MACE-MPA-0 (machine-learned potential) gives Cu₂BeGeTe₄ [I4̄2m, tetragonal] a formation energy from the elements of -0.2 eV per atom.